Simulation summary

Crystal; Space group; System; Functional; Result
Nb6AuIn; P4/mmm, No. 123; partner: Zn(0001), face: (1 1 0); r²SCAN+rVV10; "work of adhesion to Zn(0001) by r2SCAN+rVV10 2.92 J/m²; wetting ratio with Zn(0001) by r2SCAN+rVV10 2.45; energy of the interface with Zn(0001) by r2SCAN+rVV10 -0.09 J/m²"
MAX-phase Ti2GaN; -; -; r²SCAN+rVV10; "work of adhesion to Zn(0001) by r2SCAN+rVV10 2.05 J/m²; energy of the interface with Zn(0001) by r2SCAN+rVV10 1.04 J/m²; wetting ratio with Zn(0001) by r2SCAN+rVV10 1.72"
NbN; P-6m2, No. 187; partner: Zn(0001), face: (1 0 0); r²SCAN+rVV10; "work of adhesion to Zn(0001) by r2SCAN+rVV10 2.67 J/m²; wetting ratio with Zn(0001) by r2SCAN+rVV10 2.25"
ZrTi4N; C2/c, No. 15; -; r²SCAN+rVV10; work of adhesion to Zn(0001) by r2SCAN+rVV10 2.95 J/m²
ZrTaSi; Fmmm; partner: Zn(0001); r²SCAN+rVV10; "work of adhesion to Zn(0001) by r2SCAN+rVV10 3.86 J/m²; wetting ratio with Zn(0001) by r2SCAN+rVV10 3.24"
ZrNb2AlC2; R-3m, No. 166; -; r²SCAN+rVV10; work of adhesion to Zn(0001) by r2SCAN+rVV10 3.63 J/m²